{"formula": "the reaction Mo(N(CH3)2)4* → Mo(CH3NCH2)(N(CH3)2)3* + H* on Mo(111)", "xc": "harmonic transition-state theory on RPBE//rev-vdW-DF2", "log10 of the forward rate constant in s⁻¹ at 200 °C": 11.7, "log10 of the forward rate constant in s⁻¹ at 300 °C": 11.8, "log10 of the forward rate constant in s⁻¹ at 400 °C": 11.9, "log10 of the reverse rate constant in s⁻¹ at 300 °C, per site at unit coverages": 4.5, "log₁₀ of the surface reaction probability per collision from the gas phase at 300 °C": -6.5}
{"formula": "amorphous InGaZnO4 (a-InGaZnO4)", "case": "O atom (bonded to 2 In and 1 Zn at 2.04 to 2.10 Å), undefected host, quenched structure no. 5", "xc": "HSE06 on r²SCAN geometries", "remark": "such values missed their lab check; a learned potential made the glass", "C_Q (e²qQ/h) of ¹⁷O [MHz]": 4.03}
{"formula": "reaction Ru(acac)3* + O* → Ru(acac)2* + CH3C(O)2CHC(CH3)O* on Ru(10-11)", "case": "acac: acetylacetonate", "xc": "r²SCAN+rVV10//rev-vdW-DF2", "remark": "this method puts whole depositions too far uphill; close to its periodic image, so may depend on the cell's size", "ΔE_rxn (species adsorbed separately) [eV]": 0.25}
{"formula": "CoSi2", "sg": "Fm-3m", "case": "Na migration by the interstitial mechanism", "xc": "RPBE on r²SCAN geometries", "remark": "not checked against measurements", "3D migration barrier [eV]": 2.17, "dissolution energy of Na at the rate-limiting saddle point (reference: bulk sodium) [eV]": 5.26}
{"formula": "gas-phase ion-pair formation e⁻ + Sr(C5Me5)2 → Sr(C5Me5)⁺ + C5Me5⁻ + e⁻", "xc": "ωB97M-V//ωB97X-D3(BJ)", "remark": "not checked against measurements", "thermodynamic threshold (T = 0 K) [eV]": 6.77}
{"formula": "hydroxylated (-111) surface of monoclinic HfO2 with 2.3 terminal and 2.3 bridging OH groups per nm²", "case": "C atom (in C12H14Hf; bonded to 3 C and Hf; C-C 1.41 to 1.49 Å, C-Hf 2.61 Å) of the adsorbed product of the step O-H* + O-Hf(MeCp)2(OMe)* → (O)2Hf(MeCp)2* + MeOH (earlier: Hf(MeCp)2Me(OMe) binds at O-H and loses Me as CH4), at a coverage of 0.76/nm²", "xc": "r²SCAN ΔSCF on r²SCAN+rVV10 geometries", "remark": "its lab check passed, but had no case like this; the product may have lower forms", "C 1s core-level binding energy (CLBE, from the surface's pre-adsorption vacuum level, aligned to one measured peak) [eV]": 290.11}
{"formula": "Al0.67Sc0.33N in the sodium chloride structure with Be occupying 12.5% of the cation positions and 4.17% of the N positions left vacant to balance the charge", "case": "0 GPa, Al26Sc16Be6N46 quasirandom supercell, single configuration", "xc": "HSE06 on r²SCAN+rVV10 geometries", "remark": "this method missed its lab check", "computed energy band gap (counting any defect levels) [eV]": 2.73}
{"formula": "180° wall between polar domains on the (11-20) plane of wurtzite CuI", "case": "{11-20} inversion domain boundary, biaxially strained by -3% in the plane normal to [0001]", "xc": "LDA on r²SCAN+rVV10 geometries", "remark": "not checked against measurements; a lower form on the path isn't counted", "domain wall energy per unit area [mJ/m²]": -19.2}